First-principles data

| Formula | System | Method | Remark | Classical activation energy for electron capture at charge +3, from the CC diagram [eV] |
|---|---|---|---|---|
| monoclinic HfO2 | v_O-N_O pair, on the O site with 3 Hf neighbours at a mean 2.08 Å and the O site with 3 Hf neighbours at a mean 2.08 Å, net spin 0 μB at charge +3 and 1 μB at charge +2, in a metastable form at charge +3 | DFT (r2SCAN) | one charge is never the lowest (negative U); the carrier changes its orbital on the way; one vibration describes it poorly; from an extrapolated curve; such barriers missed their lab check, and real ones can be far lower | 0.02 |